Simulation summary

HISS gives a single H trapped at an O vacancy in amorphous In–Ga–O with an In:Ga cation ratio of 2:1 (EF = E_CBM, μ referenced to ½O2 and ½H2) (remark: a learned potential made the glass; not checked against measurements) a standard deviation over sites of the formation energy (charge +1) of 0.40 eV.
HSE06 (relaxed in HSE06) gives oxygen interstitial (O_i) in amorphous In2O3 (EF − E_CBM = 0, Δμ = 0 with respect to ½O2) (remark: a learned potential made the glass; not checked against measurements, and a related check on crystals missed) a standard deviation over sites of the formation energy (charge 0) of 0.25 eV, a standard deviation over sites of the formation energy (charge -1) of 0.34 eV and a standard deviation over sites of the formation energy (charge -2) of 0.49 eV.
HSE06 (relaxed in HSE06) predicts that H_i in a melt-quenched a-InGaZnO4 model, dT/dt = -3 K/ps during the quench (EF − E_CBM = 0, Δμ = 0 with respect to ½H2) (remark: a learned potential made the glass; not checked against measurements) has a standard deviation over sites of the formation energy (charge +1) of 0.18 eV and a standard deviation over sites of the formation energy (charge -1, counting only the hydride at -1) of 0.27 eV.
HSE06 (relaxed in HSE06) predicts that fluorine substituting for oxygen in amorphous indium gallium zinc oxide (In:Ga:Zn = 4:2:3) (EF = E_CBM, μ referenced to ½F2 and ½O2) (remark: a learned potential made the glass; not checked against measurements; some of its traps are shallow in r2SCAN, and may ionise in a larger cell) has a standard deviation over sites of the formation energy (charge -1) of 0.46 eV.